Within HSE, B3AlN2As2 (space group Cm) is found to have an E_f of -0.23 eV per atom.
Within DFT-LDA, Zr2GeC (space group R-3m) is found to have an E_f of -0.87 eV per atom.
K4SnPbSe2Te2 (space group Pm) was studied in PET-OMat-S+D3(BJ) (machine-learned potential), where its E_f equals -0.83 eV per atom.
KI2 (space group C2/m) was studied in GGA-PBEsol, where its E_f equals -1.16 eV per atom.